Calculated properties

| Formula | Symmetry | experimental value | Method | Result |
|---|---|---|---|---|
| BaSr4N2O2 | C2/m | - | r²SCAN | calculated band gap 0.9 eV |
| In5AlP6 | P-4m2 | - | GGA-PBEsol | volume per atom 24 Å3/atom |
| MgSe | P4_2/mnm | MgSe (phase not stated): refractive index = 2.44 (at 589 nm); MgSe (rock-salt, Fm-3m): electronic permittivity = 5.95 | r²SCAN | frequency of the lowest Γ-point optical mode (negative values denote imaginary frequencies) 27.16 cm-1; mean high-frequency relative permittivity 4.070; static refractive index n(0) averaged over directions 2.018; refractive index difference ne − no -0.003 |
| B19 VPt | - | - | PET-OMAD-S (machine-learned potential) | shear modulus (VRH average) 120.0 GPa; VRH-averaged elastic modulus E 310.0 GPa; Poisson's ratio (Hill) 0.291; polycrystalline longitudinal elastic wave velocity vl 5.241 km/s; vt (polycrystal) 2.844 km/s; Debye temperature from elastic constants 394.2 K |